crystal, symmetry, system, theory, remark, electronic DOS in a window of about ±0.2 eV centered on the Fermi energy [states/eV per atom]
tetragonal ZnAg4Au5, P4/mmm, "(110) facet, 8.1 Å thick", r2SCAN+SOC, doubtful, 0.272
tetragonal AlRu4Nb3, P4/mmm, -, HISS, -, 0.470